Simulation summary

α-cristobalite SiO2(101) with 4.9 NH2 per nm², band of the symmetric C-H stretch of CH3 bonded to N (2 modes per cell) at the reacting site after the step N-H* + Hf(NEtMe)4 → N-Hf(NEtMe)3* + HNEtMe, 1.6 nm² cell
functional: DFT-PBEsol
remark: one of several forms of this termination; the product may have lower forms
average length of the bonds undergoing the stretching vibration: 1.113 Å

gas-phase ion-pair formation e⁻ + SbH2(SiMe3) → SbH2⁻ + SiMe3⁺ + e⁻
functional: ωB97M-V//ωB97X-D3(BJ)
remark: not checked against measurements
Eth (thermochemical, 0 K): 7.38 eV

gaseous VO(OiPr)2⁻, anion of: diisopropoxooxovanadium
functional: ωB97M-V//ωB97X-D3(BJ)
ground-state 2S + 1 value: 3

an O vacancy in amorphous In-Ga-Zn oxide (In:Ga:Zn = 2:1:2), mean over 3 sites with 3 In around the O site
functional: hybrid DFT (HSE06)
remark: a learned potential made the glass; not checked against measurements
lowest vacancy hopping barrier for a single hop in the +2 charge state: 0.46 eV